compound & symmetry & theory & result \\
\hline
orthorhombic CrVTeBr₃ & Pmc2₁, No. 26 & r2SCAN+U+rVV10 & net spin moment 1.00 Bohr magnetons per atom \\
rhombohedral SnP₂S₆ & R3, No. 146 & DFT-PBE & net spin moment 0.00 Bohr magnetons per atom \\
monoclinic FeVO₃(OH) & P2₁/c, No. 14 & r2SCAN+U & atomic volume 9.7 Å^3/atom \\
TlLaCo2O6 & P21 & r2SCAN+U & maximum atomic magnetic moment μ_max 2.91 μB; magnetic polarization J 0.41 T; energy of the lowest non-ferromagnetic order relative to the ferromagnetic state 27 meV per magnetic atom \\